Simulation summary

DFT-r2SCAN predicts that 1L-HfOCl2 in the NbOI2-type phase (relaxed from a polar start) (remark: the same calculation in r2SCAN+rVV10 missed its lab check; it has no polar well) has a polar displacement of the metals along the metal-oxygen chain axis of 0.000 Å.